Relaxed structures from a DFT study of an O vacancy near the interface of orthorhombic HfO2(100) on amorphous SiO2

They can include metastable forms and reference structures, such as a clean host or a free molecule. Learned potentials proposed many of the starting structures, and made any amorphous part.

A periodic cell (Hf100O347Si74, charge +1, net moment 1 μB), relaxed in HSE06:
521
Lattice="11.312 11.2991 0 -11.2096 11.2991 0 0 0 25.829" pbc="T T T"
O -1.572 7.982 -0.001
O -0.117 10.259 0.041
O 2.934 5.95 0.139
O 3.081 17.399 0.08
O -1.5 19.244 0.069
O -0.034 21.501 0.084
O 4.996 7.607 0.225
O -6.212 7.657 0.215
O -3.941 8.878 0.234
O -4.453 12.365 0.188
O 6.739 12.408 0.154
O -0.427 16.197 0.176
O 0.599 18.223 0.191
O 0.372 6.771 0.334
O 7.275 8.861 0.253
O 9.314 13.212 0.305
O -8.8 10.905 0.377
O 2.417 10.944 0.373
O -6.028 15.456 0.352
O 4.975 15.52 0.388
Hf 2.379 13.191 0.931
Hf -2.177 4.132 0.95
Hf 1.101 4.963 0.971
Hf -7.663 9.285 1.027
Hf -8.838 13.127 0.956
Hf 1.494 16.507 1.003
Hf 3.546 9.313 1.083
Hf -2.12 15.454 1.074
Hf 0.009 8.603 1.179
Hf 6.803 10.701 1.245
Hf 4.676 5.833 1.263
Hf -4.443 10.627 1.316
Hf 5.909 14.13 1.34
Hf 4.759 17.214 1.325
Hf 0.072 19.868 1.252
Hf -3.021 7.411 1.392
Hf 10.459 11.913 1.443
Hf -5.33 14.009 1.41
Hf -3.018 18.679 1.395
Hf -0.783 11.965 1.482
O -0.762 14.125 1.668
O -0.389 3.704 1.847
O 8.743 10.729 1.763
O -2.488 10.769 1.752
O -7.006 12.929 1.814
O 4.197 13.032 1.822
O -4.646 6.242 1.902
O 1.865 8.434 1.895
O -4.63 17.484 1.905
O 1.972 19.743 1.868
O 2.014 3.395 2.441
O -6.008 10.038 2.388
O 5.32 10.087 2.393
O -3.548 14.563 2.434
O 7.687 14.657 2.418
O 1.806 14.761 2.388
O 0.924 1.1 2.46
O 1.039 12.341 2.472
O 3.123 16.839 2.495
O -2.374 5.606 2.572
O 3.246 5.568 2.638
O -7.074 7.81 2.629
O -1.364 7.943 2.555
O 4.168 7.896 2.631
O -2.366 16.892 2.618
O -1.349 19.211 2.575
O -0.239 10.203 2.651
O 6.476 12.354 2.705
O -0.233 21.501 2.696
O -4.778 12.267 2.76
O 0.736 6.117 2.949
O -3.793 8.755 2.924
O 0.722 17.503 2.872
O 7.469 8.65 2.976
O -8.273 10.708 3.048
O 3.037 10.666 3.014
O -5.928 15.289 3.014
O 5.296 15.443 2.975
O -1.51 1.646 3.11
O -1.472 12.612 3.356
Hf 0.249 2.854 3.617
Hf -4.202 5.119 3.645
Hf 2.437 7.3 3.595
Hf -6.662 11.794 3.631
Hf 4.632 11.829 3.595
Hf 0.196 14.028 3.606
Hf 2.478 18.643 3.615
Hf -1.992 9.726 3.705
Hf 9.214 9.668 3.717
Hf -4.2 16.391 3.676
Hf 3.41 4.067 4.017
Hf -0.983 6.302 4.013
Hf -5.616 8.566 3.961
Hf 5.631 8.575 3.955
Hf 1.284 10.817 3.979
Hf -10.026 10.86 3.995
Hf 7.953 13.122 4.01
Hf 3.419 15.357 3.977
Hf -0.96 17.609 4.026
Hf -3.323 13.052 4.079
O 3.516 13.302 4.434
O -0.93 15.505 4.421
O -0.961 4.239 4.521
O -5.445 6.521 4.471
O 5.809 6.508 4.485
O 1.253 8.742 4.499
O 8.049 11.078 4.517
O -7.721 13.278 4.482
O 1.284 20.054 4.48
O -3.259 11.004 4.575
O 0.494 1.302 5.028
O -1.744 8.105 5.035
O -6.226 10.313 5.026
O 5.047 10.333 5.006
O 0.578 12.587 5.026
O 7.308 14.873 5.039
O 2.797 17.102 5.023
O 2.737 5.812 5.103
O -3.951 14.852 5.066
O -1.689 19.382 5.056
O 1.666 3.546 5.214
O -2.819 5.82 5.192
O -7.359 8.058 5.212
O 3.931 8.058 5.235
O 1.704 14.844 5.2
O -2.768 17.102 5.212
O -0.574 10.347 5.25
O -5.056 12.586 5.349
O 6.187 12.612 5.291
O -0.547 21.644 5.257
O 0.162 6.522 5.729
O -4.375 8.771 5.684
O 6.923 8.807 5.672
O -8.814 11.058 5.722
O 2.478 11.065 5.702
O 9.16 13.332 5.747
O -6.553 15.559 5.714
O 4.673 15.55 5.669
O 0.232 17.811 5.697
O -2.1 13.334 5.798
Hf 4.606 17.622 6.242
Hf -2.196 4.08 6.281
Hf 4.545 6.331 6.272
Hf 0.068 8.602 6.259
Hf -4.45 10.835 6.305
Hf 6.812 10.87 6.264
Hf -8.926 13.104 6.28
Hf 2.337 13.113 6.262
Hf -2.166 15.371 6.296
Hf 0.106 19.909 6.262
Hf -3.179 7.405 6.582
Hf -7.641 9.643 6.609
Hf 3.634 9.646 6.602
Hf -0.895 11.929 6.615
Hf 10.354 11.941 6.609
Hf 5.867 14.185 6.64
Hf 1.398 16.407 6.628
Hf -3.144 18.705 6.595
Hf 1.349 5.121 6.652
Hf -5.394 14.172 6.674
O -4.872 6.198 7.087
O 1.908 8.536 7.129
O -0.324 15.264 7.136
O -4.822 17.509 7.11
O 1.95 19.824 7.111
O -0.372 3.966 7.162
O -2.625 10.796 7.176
O 8.628 10.792 7.158
O -7.112 13.043 7.197
O 4.156 13.05 7.171
O 0.817 1.14 7.588
O -1.403 7.937 7.626
O 5.389 10.209 7.63
O 0.876 12.439 7.574
O 3.175 16.953 7.626
O -1.353 19.229 7.623
O 3.135 5.649 7.675
O -5.892 10.201 7.656
O -3.611 14.732 7.71
O 7.647 14.734 7.691
O -2.522 5.673 7.809
O -7.007 7.941 7.819
O 4.257 7.949 7.838
O -0.271 10.179 7.803
O -2.477 16.967 7.821
O -0.226 21.478 7.8
O 1.973 3.386 7.914
O 6.539 12.466 7.927
O 2.024 14.684 7.897
O -4.727 12.454 7.97
O 0.762 6.246 8.337
O -3.77 8.542 8.313
O 7.492 8.528 8.324
O 0.806 17.535 8.321
O -1.531 1.748 8.408
O -8.207 10.778 8.363
O 3.066 10.784 8.356
O -1.473 13.04 8.427
O -5.982 15.247 8.422
O 5.274 15.257 8.39
Hf 2.537 18.696 8.842
Hf 0.177 2.875 8.932
Hf -4.343 5.198 8.882
Hf 2.494 7.404 8.865
Hf -2.074 9.702 8.868
Hf 9.18 9.702 8.863
Hf 4.772 11.939 8.926
Hf 0.229 14.172 8.925
Hf -4.297 16.498 8.904
Hf -6.502 11.937 8.954
Hf -10.053 10.787 9.139
Hf 1.22 10.78 9.136
Hf -1.095 6.398 9.168
Hf -1.045 17.693 9.167
Hf 3.405 4.023 9.347
Hf -5.592 8.672 9.277
Hf 5.672 8.67 9.282
Hf -3.316 13.214 9.345
Hf 7.942 13.217 9.324
Hf 3.459 15.311 9.325
O 1.203 8.731 9.644
O 1.252 20.03 9.631
O -5.584 6.58 9.659
O 5.668 6.578 9.679
O -0.99 4.333 9.809
O -0.945 15.627 9.804
O 8.227 11.216 9.929
O -3.02 11.219 9.953
O -7.704 13.254 9.979
O 3.566 13.252 9.961
O 0.614 1.223 10.095
O 0.688 12.521 10.077
O 2.716 5.818 10.24
O -1.703 8.138 10.212
O -6.137 10.431 10.244
O 5.143 10.438 10.218
O 2.775 17.108 10.21
O -1.654 19.435 10.21
O -0.597 10.344 10.336
O -0.553 21.64 10.335
O -2.886 5.952 10.365
O -3.944 15 10.392
O 7.321 15.001 10.372
O -2.835 17.249 10.379
O -7.398 8.162 10.49
O 3.867 8.172 10.516
O 1.591 3.533 10.604
O -5.059 12.748 10.607
O 6.204 12.752 10.58
O 1.645 14.831 10.582
O -4.293 8.923 10.934
O 6.97 8.92 10.941
O -0.004 6.543 10.999
O -6.583 15.593 11.042
O 4.684 15.588 11.017
O 0.054 17.841 10.987
O -2.16 2.199 11.124
O -9.016 10.817 11.097
O 2.25 10.811 11.098
O -2.11 13.501 11.142
Hf 4.435 6.386 11.428
Hf 0.119 8.637 11.42
Hf 4.494 17.679 11.401
Hf 0.171 19.933 11.412
Hf -2.259 4.259 11.467
Hf -9.057 12.85 11.499
Hf 2.216 12.844 11.484
Hf -2.208 15.56 11.478
Hf 6.704 10.926 11.635
Hf -4.564 10.925 11.655
Hf -1.276 11.706 11.658
Hf 9.999 11.711 11.659
Hf 1.221 5.257 11.842
Hf -3.062 7.535 11.814
Hf 1.285 16.555 11.818
Hf -3.011 18.833 11.825
O -4.904 6.335 12.125
Hf -5.327 14.341 12.098
Hf 5.941 14.338 12.072
O -4.855 17.638 12.142
O 1.809 8.212 12.281
Hf -7.923 9.468 12.274
Hf 3.326 9.474 12.307
O 1.867 19.506 12.26
O -0.456 3.978 12.496
O -0.387 15.281 12.473
O 0.278 1.481 12.597
O -2.835 11.046 12.571
O 8.432 11.046 12.554
O 0.334 12.779 12.575
O 2.996 5.798 12.814
O 3.063 17.087 12.789
O -2.506 5.788 12.946
O -1.399 8.161 12.856
O -0.308 10.289 12.905
O -7.752 12.304 12.933
O 3.515 12.284 12.924
O -1.339 19.45 12.856
O -0.255 21.581 12.907
O 5.168 10.349 13.045
O -2.452 17.083 12.965
O -6.659 7.717 13.118
O 4.6 7.716 13.149
O -6.103 10.357 13.053
O -5.141 12.562 13.109
O 6.128 12.556 13.083
O 1.884 3.277 13.245
O 1.964 14.565 13.206
O -3.757 15.09 13.2
O 7.507 15.088 13.179
Si 0.272 2.869 13.402
Si 0.35 14.171 13.368
Si -5.182 7.199 13.537
O -3.996 8.241 13.512
O 7.271 8.242 13.523
O 4.591 14.701 13.544
Si 6.083 7.202 13.556
O -6.683 14.716 13.566
Si 4.835 11.804 13.744
O 0.862 17.125 13.739
O 0.793 5.836 13.759
Si -6.441 11.809 13.757
Si -0.957 9.259 13.993
Si -0.89 20.542 13.995
Si -3.463 5.135 14.105
O -8.539 9.837 14.141
Si -3.409 16.434 14.128
O 2.711 9.843 14.175
Si 2.269 6.115 14.306
Si 3.219 14.788 14.343
Si 2.339 17.4 14.281
Si 3.153 3.506 14.364
O -4.8 5.981 14.579
O -4.743 17.285 14.598
O 0.31 8.709 14.811
O -0.154 14.002 14.837
O 0.384 19.989 14.799
O -0.282 2.666 14.854
O -2.092 9.595 15.091
O 9.194 9.564 15.11
O 2.947 16.163 15.132
Si 1.955 20.196 15.147
O 2.882 4.88 15.157
O 2.531 7.426 15.183
Si 1.876 8.912 15.179
O 2.613 18.712 15.152
O -2.572 4.966 15.434
O -6.473 11.969 15.382
O 4.809 11.963 15.369
O -8.37 13.644 15.447
O 2.904 13.628 15.43
O -2.528 16.262 15.465
O -10.815 11.586 15.956
O 0.416 11.586 15.951
Si -0.231 1.749 16.183
Si -0.161 13.071 16.151
Si -7.138 13.119 16.346
Si 4.141 13.112 16.331
O -1.782 7.341 16.392
O -1.702 18.617 16.438
O -1.728 12.921 16.497
O -6.187 14.436 16.533
O 5.087 14.434 16.492
Si -2.093 8.926 16.581
O 9.538 12.829 16.604
Si -1.994 20.206 16.607
Si -1.867 5.757 16.672
O -9.428 9.505 16.665
O 1.782 9.518 16.7
Si -1.823 17.035 16.715
O -0.471 5.01 17.016
O -0.429 16.283 17.05
Si 0.539 10.46 17.134
Si 0.652 21.745 17.121
O 0.555 2.626 17.287
O 0.625 13.911 17.283
O -3.753 14.34 17.309
O 7.526 14.354 17.266
O -3.522 9.125 17.369
O 7.795 9.105 17.412
O -0.865 9.653 17.369
O -0.751 20.938 17.367
Si 6.07 14.864 17.699
O -7.585 12.685 17.846
O 3.715 12.686 17.841
Si -2.528 13.439 17.79
Si 8.717 13.457 17.84
Si -5.207 14.842 17.752
O -2.652 5.554 18.048
Si -0.208 3.809 18.086
Si -0.151 15.071 18.1
O 6.123 16.437 18.098
O -2.613 16.825 18.091
O -5.147 16.408 18.179
O -10.329 11.276 18.474
O 0.814 11.311 18.487
O -3.085 12.146 18.558
O -1.56 3.099 18.666
O 8.073 12.261 18.698
O -1.5 14.344 18.665
Si -4.225 8.883 18.836
Si -3.944 5.786 18.944
Si 7.087 8.866 18.876
O -5.68 13.983 19.035
O 5.6 14.039 19.003
Si -3.891 17.059 19.012
O -5.837 9.031 19.131
O -3.98 7.353 19.231
O 5.477 9.033 19.161
O 0.68 4.316 19.309
O 7.303 7.333 19.291
Si -7.011 13.118 19.316
Si 4.296 13.142 19.305
O 0.733 15.563 19.33
O 1.281 6.883 19.666
O 1.281 18.145 19.678
O -3.504 9.903 19.862
O 7.807 9.899 19.888
Si -2.795 11.344 19.919
Si 0.405 22.21 19.936
Si 0.318 10.931 19.977
O 10.065 11.222 20.006
Si 8.489 11.353 19.96
O 0.637 20.638 20.047
O 0.596 9.364 20.068
O -6.608 11.785 20.103
O 4.743 11.83 20.107
O -1.237 11.182 20.172
Si 1.185 5.416 20.343
O -3.776 5.034 20.355
O -8.181 8.601 20.438
O 3.107 8.68 20.386
O -7.938 13.946 20.376
O 3.366 13.964 20.365
O -3.74 16.31 20.433
Si 1.231 16.675 20.353
Si 1.571 8.208 20.551
Si -6.574 8.741 20.567
Si 4.707 8.767 20.583
Si 1.575 19.468 20.565
O 2.663 5.091 20.879
O 2.724 16.395 20.866
O -10.224 11.74 21.125
O 1.056 11.791 21.111
O -3.346 12.253 21.106
O -6.112 15.592 21.233
O 5.169 15.656 21.203
O -5.962 7.424 21.285
O 5.228 7.426 21.329
O 8.064 12.123 21.29
Si 3.568 3.885 21.411
Si 3.655 15.208 21.395
O 0.223 5.49 21.649
Si 6.685 15.901 21.649
O -6.222 9.88 21.67
O 5.056 9.911 21.682
Si -6.576 11.441 21.685
Si 4.732 11.48 21.69
Si -4.614 15.876 21.719
O 0.289 16.72 21.675
O 1.097 7.914 22.076
O 1.027 19.193 22.073
O 7.321 14.538 22.209
O -3.978 14.53 22.341
O -7.978 11.679 22.392
O 3.317 11.759 22.361
Si -4.018 12.925 22.367
Si 7.303 12.948 22.405
Si 1.747 12.003 22.539
O -5.521 12.363 22.486
O 5.801 12.373 22.508
Si -9.545 11.932 22.558
O -4.656 5.768 22.78
Si 0.483 6.597 22.808
Si -5.673 7.027 22.825
O -4.699 17.05 22.833
Si 0.54 17.834 22.826
Si 5.492 7.011 22.87
O 3.333 3.662 23.007
O 3.447 14.984 22.994
O 1.453 13.478 23.148
O 1.381 2.103 23.171
O 4.109 6.688 23.624
O 1.219 10.925 23.643
O 4.255 18 23.568
O -0.875 6.745 23.662
O -4.992 8.23 23.699
O 6.198 8.21 23.725
O -10.07 10.856 23.664
O -3.157 12.459 23.673
O -0.782 17.844 23.748
O 8.127 12.701 23.782
O 1.795 17.515 23.775
O 1.637 6.201 23.851
Si 2.505 2.832 24.124
Si 2.58 14.197 24.113
Si 2.99 18.305 24.537
Si 2.857 6.926 24.645
O -7.882 13.049 24.975
O 3.338 13.07 24.966
O -8.451 8.524 25.052
O 2.693 8.444 25.174
Si -5.31 8.693 25.194
Si 5.894 8.661 25.225
Si -10.122 11.043 25.248
Si 1.113 11.102 25.225
Si -3.146 12.903 25.198
Si -1.079 6.434 25.251
Si 7.948 13.236 25.263
Si -0.955 17.726 25.363
O 1.869 3.553 25.498
O -0.608 4.789 25.518
O -3.182 14.463 25.528
O 1.974 14.963 25.481
O -5.991 10.108 25.607
O 5.209 10.079 25.617
O 7.477 14.739 25.615
O 0.577 12.569 25.734
O 0.58 1.21 25.767
O -2.633 5.908 25.807
O -2.553 17.178 25.801
